DFT results

CrFe2B4 in Immm was studied in r2SCAN, where its largest atomic moment equals 1.65 μB, its magnetisation equals 0.00 T, its size of the spin polarisation at Fermi level equals 0.00 % and its lead of parallel spins over the best other order equals -12 meV per magnetic atom.
Within r2SCAN, Zr₃In₂N in P4₁32 (remark: the magnetic order is undecided) is found to have a largest atomic moment of 0.06 μB, a magnetisation of 0.05 T, a size of the spin polarisation at Fermi level of 37 % and a lead of parallel spins over the best other order of 2 meV per magnetic atom.
Within r²SCAN+U, CoO₂ in Pnnm is found to have a largest atomic moment of 0.36 μB, a magnetisation of 0.47 T, a size of the spin polarisation at Fermi level of 100 % and a lead of parallel spins over the best other order of 25 meV per magnetic atom.
Within r2SCAN, Ca₇Ge₆ in Pnma (remark: the magnetic order is undecided) is found to have a largest atomic moment of 0.06 μB, a magnetisation of 0.02 T and a size of the spin polarisation at Fermi level of 33 %.
BaMn(AsO₄)₂ in C2/m was studied in r²SCAN+U, where its largest atomic moment equals 2.57 μB, its magnetisation equals 0.00 T and its lead of parallel spins over the best other order equals -6 meV per magnetic atom.
Ba₃IrO₆ in C2/m was studied in r2SCAN, where its largest atomic moment equals 1.19 μB, its magnetisation equals 0.00 T and its lead of parallel spins over the best other order equals -28 meV per magnetic atom.
Li₄Mn₂(PO₄)₃ in P1̄ was studied in r²SCAN+U, where its largest atomic moment equals 4.19 μB, its magnetisation equals 0.00 T and its lead of parallel spins over the best other order equals -1 meV per magnetic atom.
Within r2SCAN, Mn6Si2B in P-62m is found to have a largest atomic moment of 3.05 μB, a magnetisation of 1.92 T, a size of the spin polarisation at Fermi level of 1 % and a lead of parallel spins over the best other order of 32 meV per magnetic atom.